Computed values

silicon–bromine bond cleavage in SiH3-Br by HF under aqueous conditions, plus 3 explicit H2O, etchant conc. 1 M, proceeding associatively by ωB97M-V/SMD//B3LYP-D4 (remark: this method missed its lab check; no saddle was found, so a constrained structure stands in for it) -> electronic energy of the silicon–bromine bond cleavage transition state (TS2) referenced to the infinitely separated reactants -52.5 kJ mol⁻¹
breaking of the Si-O bond in a cluster model of SiO2, Si(OSiH3)2F-OSiH3, by HF with H3O⁺ participation in the aqueous phase, associative reaction path, 1 M etchant as a preformed complex, 3 added explicit waters by ωB97M-V/SMD//B3LYP-D4 (remark: this method missed its lab check) -> electronic energy of TS2 (H transfer) relative to the separated reactants -26.6 kJ mol⁻¹, third-intermediate (adduct) electronic energy relative to the reactants at infinite separation -30.1 kJ mol⁻¹
oxidative reaction of the HO2⁻ ion with the Ge–Ge linkage of Ge(OH)2F–GeH3 (a molecular model of germanium) in aqueous medium, microsolvated by 3 additional H2O, c(etchant) = 1 mol/L, oxidation in multiple steps by ωB97M-V/SMD//B3LYP-D4 (remark: this method missed its lab check; probably too high, as this functional overestimates saddles with a long O-O bond) -> electronic energy of the second transition state relative to the separated reactants (Ge-O forms, Ge-Ge breaks and O-O breaks) 1.4 kJ/mol
reaction of aqueous HF2⁻ with Si(SiH3)3-Cl (a cluster model of Si after halogen etching) that breaks the Si-Cl bond, etchant 1 mol dm⁻³, 1 additional explicit solvent water, associative mechanism by ωB97M-V/SMD//B3LYP-D4 (remark: this method missed its lab check; no saddle was found, so a constrained structure stands in for it; with so few waters the separated reactants lie too high, so the etchant seems too reactive) -> electronic energy of the silicon–chlorine bond cleavage transition state (TS2) referenced to the infinitely separated reactants -78.0 kJ mol⁻¹
aqueous-phase oxidation of SiH3-SnH3 (a cluster representing SiGeSn) at the Si-Sn bond by the HO2⁻ ion, microsolvated by 3 additional H2O, c(etchant) = 1 mol/L, oxidation in multiple steps by ωB97M-V/SMD//B3LYP-D4 (remark: this method missed its lab check; no saddle was found, so a constrained structure stands in for it) -> electronic energy of the silicon–tin bond cleavage transition state (TS2) referenced to the infinitely separated reactants -35.7 kJ mol⁻¹
Sn–N bond scission by HCl(aq) in the SnF3-NHSn(OH)3 cluster model of an oxidized Sn nitride surface, 1 M pre-complexed etchant, +3 explicit H2O, new metal-ligand bond forms first by ωB97M-V/SMD//B3LYP-D4 (remark: this method missed its lab check; no saddle was found, so a constrained structure stands in for it; includes the metal's uptake of water; the metal may hold too few waters; forms with a further bridge, which can be much lower, were left out) -> electronic energy of the tin–nitrogen bond cleavage transition state (TS2) referenced to the infinitely separated reactants -194.3 kJ mol⁻¹
Si–H oxidation in Si(SiH3)3–H (Si model cluster) by HO2⁻(aq), microsolvated with 1 extra H2O, 1 mol·L⁻¹ etchant, oxidation in several steps by ωB97M-V/SMD//B3LYP-D4 (remark: this method missed its lab check; probably too high, as this functional overestimates saddles with a long O-O bond; with so few waters the separated reactants lie too high, so the etchant seems too reactive) -> ZPE-uncorrected electronic energy of TS2 relative to separated reactants, H-O forming plus Si-H and O-O breaking 41.0 kJ mol⁻¹
the aqueous cleavage of the Zr-N bond of Zr(OH)3-NHZr(OH)3 (a cluster model of the oxidised surface of a nitride of Zr) by H3PO4, 3 further explicit waters, etchant at 1 mol/L, a path on which the metal first binds the new group by ωB97M-V/SMD//B3LYP-D4 (remark: this method missed its lab check; includes the metal's uptake of water; the metal may hold too few waters; forms with a further bridge, which can be much lower, were left out) -> electronic energy of the zirconium–nitrogen bond cleavage transition state (TS2) referenced to the infinitely separated reactants -230.5 kJ mol⁻¹
HF2⁻-mediated Ta–O bond breaking with NH4⁺ participation in the Ta2O5 model compound TaO(OH)2-OTaO(OH)2 in water, 1 M pre-complexed etchant, +3 explicit H2O, new metal-ligand bond forms first by ωB97M-V/SMD//B3LYP-D4 (remark: this method missed its lab check; the vibrations don't confirm a saddle; includes the metal's uptake of water; the metal may hold too few waters; forms with a further bridge, which can be much lower, were left out) -> electronic energy of the second transition state (formation of the Ta–F bond) with respect to the isolated reactants -173.1 kJ mol⁻¹
the aqueous oxidation of the Si-H bond of Si(SiH3)F2-H (a cluster model of silicon) by H2O2 with NH3, 3 further explicit waters, etchant at 1 mol/L, its parts already together, multistep oxidation by ωB97M-V/SMD//B3LYP-D4 (remark: this method missed its lab check; probably too high, as this functional overestimates saddles with a long O-O bond) -> relative electronic energy of TS2 (H-O forming, Si-H breaking, O-O breaking, H transfer) vs. separated reactants 0.9 kJ mol⁻¹
the aqueous oxidation of the Ge-Ge bond of GeH2(OH)-GeH3 (a cluster model of germanium) by peracetic acid with HF, 3 further explicit waters, etchant at 1 mol/L, its parts already together, multistep oxidation by ωB97M-V/SMD//B3LYP-D4 (remark: this method missed its lab check; probably too high, as this functional overestimates saddles with a long O-O bond) -> electronic energy of the second transition state relative to the separated reactants (Ge-O forms, Ge-Ge breaks, O-O breaks and 2 H transfers) 57.0 kJ/mol
the aqueous oxidation of the Si-C bond of Si(OH)F2-CH3 (a cluster model of a low-k organosilicate) by HO2⁻, 3 further explicit waters, etchant at 1 mol/L, multistep oxidation by ωB97M-V/SMD//B3LYP-D4 (remark: this method missed its lab check; probably too high, as this functional overestimates saddles with a long O-O bond) -> ZPE-uncorrected electronic energy of TS2 relative to separated reactants, C-O forming plus Si-C and O-O breaking 41.4 kJ mol⁻¹